Simulation summary

LaTaO₄ (lanthanum tantalum oxide) (space group C2/c) by HSEsol -> theoretical bandgap 5.58 eV
Fe-Al compound Fe₃Al₁₃ (space group R3c), (022̄1) slab, treated as non-magnetic by DFT-r2SCAN -> surface energy σ 1.52 J m⁻²
Mg₂Se₂TeZn (space group Imm2) by r²SCAN+rVV10 -> shear modulus 19 GPa, Young's modulus E 50 GPa
Zn3Ga7Ge3N13 (space group P63) by DFT-HSE06 -> theoretical bandgap 2.69 eV